Within r²SCAN, the (001) surface of La2SiO4Se (Pbcm) (ending in half a plane of LaSe over O, from the bulk band edges) is found to have an E_vac − E_CBM of 1.5 eV.

Within HSE06, the orthorhombic Hf₃O₃N₂ (100) surface (Cmcm, orthorhombic) (terminated by Hf₃O₃N₂ over Hf₃O₃N₂, from the bulk band edges) is found to have an E_vac − E_CBM of 1.4 eV.

the ferroelectric LiNbO₃ (11-20) surface (terminated by half a plane of O over half a plane of O and O, from the bulk band edges) was studied in HSE06, where its E_vac − E_CBM equals 4.2 eV. As measured, LiNbO3 (R3c) has an electron affinity of 1.5 eV.

Within r²SCAN, the (010) surface of CaAgGe2O6 (C2/c) (ending in 2 O over Ag, from the bulk band edges) is found to have an E_vac − E_CBM of 5.9 eV.